DFT (PBEsol) gives Bi2 Ca1 Cd1 Cs2 in P-4m2 a heat of formation of -0.6 eV/atom. LAK predicts that Ge3 S2 Se4 in P-3m1 (remark: doubtful: it includes the strain energy of another functional's geometry) has a heat of formation of -0.1 eV/atom. AM05 predicts that H2 Hf1 Te1 in Pmn2$_1$ (remark: doubtful: it includes the strain energy of another functional's geometry) has a heat of formation of -0.6 eV/atom. DFT (PBEsol) predicts that Ag2 Be1 Ge1 Te4 in I-42m has a heat of formation of -0.1 eV/atom. DFT (PBEsol) predicts that Al2 As1 B3 N4 in Imm2 has a heat of formation of -0.7 eV/atom. PET-OMat-S (machine-learned potential) predicts that Ir1 Ru1 Sc3 Tl1 in I4/mmm has a heat of formation of -0.7 eV/atom. DFT (PBEsol) gives Sc2Zr3N4 in P-3m1 a heat of formation of -1.8 eV/atom. HSE06 hybrid DFT predicts that Nb5 Zn1 in P-62m has a heat of formation of 0.2 eV/atom. HSE06 hybrid DFT gives Ni1 Sn2 in Fm-3m (remark: doubtful: it includes the strain energy of another functional's geometry) a heat of formation of -0.2 eV/atom. r²SCAN+D3(BJ) predicts that As1 P1 Rh2 Ti2 in P-4m2 has a heat of formation of -1.1 eV/atom. r²SCAN+D3(BJ)-ATM predicts that Al1 O1 Sc3 in Cmmm has a heat of formation of -1.6 eV/atom. r2SCAN meta-GGA gives Au5 In1 in R32 a heat of formation of -0.1 eV/atom. HSE06 hybrid DFT predicts that InMgF3 in Pm-3m has a heat of formation of -2.8 eV/atom. WC gives Ga2 Mg1 Sr1 Zn1 in I-4m2 a heat of formation of -0.4 eV/atom. DFT (PBEsol) predicts that Ge1 Te1 Y1 in P4/nmm has a heat of formation of -1.0 eV/atom. PET-OMAD-S (machine-learned potential) gives C1 Si1 Sn2 in R3m a heat of formation of 0.5 eV/atom. DFT-LDA predicts that Nb1 Pt1 Se8 Sn2 in P2/m (remark: doubtful: it relaxed to a cell whose proportions differ from the given one's by over 8%) has a heat of formation of -0.4 eV/atom. r²SCAN+SOC gives Au1 Bi3 Cu2 Sr6 in Immm (remark: doubtful: it includes the strain energy of another functional's geometry) a heat of formation of -0.7 eV/atom. HSE06 hybrid DFT predicts that Ba1 F6 Nb2 in P-31m has a heat of formation of -2.9 eV/atom. PET-OMat-S (machine-learned potential) gives Al1 In2 Sb3 in C222$_1$ a heat of formation of -0.1 eV/atom. r²SCAN+SOC gives Cu6 S4 Se4 Sn1 W1 in Imm2 a heat of formation of -0.4 eV/atom. MACE-MPA-0+D3(BJ) (machine-learned potential) predicts that Ag2InAlO4 in P-3m1 has a heat of formation of -1.6 eV/atom. DFT (PBEsol) predicts that Cs1 Ir1 Se2 in R3m has a heat of formation of -0.6 eV/atom. SevenNet-l3i5+D3(BJ) (machine-learned potential) predicts that AsGaO2S in P4mm has a heat of formation of -1.1 eV/atom. r²SCAN+SOC predicts that C1 F2 La2 in P-3m1 has a heat of formation of -2.6 eV/atom. HSE06 hybrid DFT gives Al3 Ru2 in P-3m1 a heat of formation of -0.6 eV/atom. r²SCAN+rVV10 predicts that Al2 Pt3 Rh1 Y2 in P3m1 has a heat of formation of -1.2 eV/atom. DFT (PBEsol) predicts that Au2 Ca3 Sb2 Sr1 in P-4m2 has a heat of formation of -0.9 eV/atom. r2SCAN meta-GGA gives Ag1 O6 P3 in P2/m a heat of formation of -1.0 eV/atom. HSE06 hybrid DFT gives Ba4 H1 I1 N2 in R-3m a heat of formation of -0.8 eV/atom. DFT-LDA predicts that Au4 Br1 Cl1 Cs6 in I4/mmm (remark: doubtful: it includes the strain energy of another functional's geometry) has a heat of formation of -0.8 eV/atom. r²SCAN+D3(BJ) gives Ir1 Rh2 Ta3 Zr6 in Cmmm a heat of formation of -0.4 eV/atom.